{"compound": "Ta2O5", "space_group": "Pmma", "method": "HSE06+BSE", "refractive index at 589 nm with excitons": 2.410, "experiment": "Ta2O5 (phase not stated): refractive index 2.28 (at 400 nm)"}
{"compound": "LuNaO2", "space_group": "I41/amd, tetragonal", "system": "on the lattice of NaTbO2", "method": "HSE06+BSE", "refractive index at 589 nm with excitons": 2.011}
{"compound": "pyrite-type SiO2", "method": "HSE06+BSE", "refractive index at 589 nm with excitons": 1.888, "experiment": "SiO2 (phase not stated): refractive index 1.54 (powder, filler pigment)"}
{"compound": "Lu2YLa3O9", "space_group": "P3m1, trigonal", "system": "-3% biaxial strain in the (10-10) plane, other dimensions held", "method": "HSE06+BSE", "refractive index at 589 nm with excitons": 2.168}
{"compound": "TaBiBa2O6", "space_group": "R-3, rhombohedral", "system": "+2.4% shear strain between [1-100] and [0001]", "method": "HSE06+BSE", "refractive index at 589 nm with excitons": 2.455}
{"compound": "InSiO3", "space_group": "P-31m", "system": "-3% uniaxial strain along [1-100], other dimensions held", "method": "G0W0+BSE", "refractive index at 589 nm with excitons": 1.892}
{"compound": "Ca5SrSe6", "space_group": "C2/m, monoclinic", "method": "HSE06+BSE", "refractive index at 589 nm with excitons": 2.522}
{"compound": "YGeTaO6", "space_group": "P312, trigonal", "method": "HSE06+BSE", "refractive index at 589 nm with excitons": 2.132}